DFT results

When Sc at a substitutional site (Sc_Ni) in face-centered cubic Ni (1 of 27 replaced) is calculated with PBEsol+DMFT, the largest screened d-shell local moment in the paramagnetic phase is 0.308 Bohr magnetons and the largest instantaneous d-electron local moment is 1.040 Bohr magnetons. When HgAg₇Pd₆ (No. 5) is calculated with PBEsol, the formation energy per atom is -0.06 eV/atom. When the (010) surface of Mo2C (Pnnm) (5.2 Å film) is calculated with HISS+SOC, the theoretical E_g is 0.00 eV. As measured, bulk Mo2C (phase not stated) has a band gap of 0 eV (a metal, no gap). We ran r2SCAN+D3(BJ) on a neutral S vacancy (site 4 of 5) in TiPt4S10 (P-3m1) (45-atom cell) and found that its average outward relaxation of the first-neighbor shell around the defect is -0.026 angstrom and its greatest distance moved by any host atom is 0.111 angstrom. When MoNbS₂Se₂ (No. 187) is calculated with GFN1-xTB (tight binding) (remark: doubtful: it relaxed to a cell whose proportions differ from the given one's by over 8%), the density of states within about 0.4 eV of the Fermi energy is 0.636 states/eV per atom. When VTa₂O₆ (No. 136) is calculated with SCAN+rVV10 (remark: not the ground state), the theoretical largest energy gap near the Fermi level is 2.175 eV and the theoretical E_gap (HOMO-LUMO) is 0.323 eV. We ran rev-vdW-DF2 on VNb₄TaC₃ (No. 156) and found that its density of states within about 0.4 eV of the Fermi energy is 0.518 states/eV per atom. We ran MACE-MPA-0 (machine-learned potential) on the (010) surface plane of Pb₃S₂Se (No. 11) (12.0 Å thin film) and found that its specific surface energy is 0.13 J m-2.